Simulation summary

Q: What does HSEsol give for cubic Pb15CdTe16 (space group Im-3m)?
A: The E_f is -0.43 eV per atom.